crystal  system  theory  remark  O-H stretching mode frequency (harmonic) [cm^-1]  bond length d(O-H) [Å]  Bader charge of H [e]
H interstitial defect in a low-density amorphous InGaZnO4 network (5.24 g cm⁻³)  -1 charge state, OH with O bonded to Zn (1.98 Å) and In×2 (2.15/2.31 Å), d(H···O) = 2.37 Å to the next O  r2SCAN  a learned potential made the glass; this method's wavenumbers just missed their lab check  3726  0.967  0.60